| crystal | symmetry | theory | remark | εs |
|---|---|---|---|---|
| Tl4WO5 | I4 | PBEsol | - | 37.9 |
| Hg2Mg3S4Se | I-4m2 | PBEsol | doubtful | 10.9 |
| LuSF | R-3m | r2SCAN | - | 13.5 |
| Li2TlAsS4 | I-42m | PBEsol | - | 12.8 |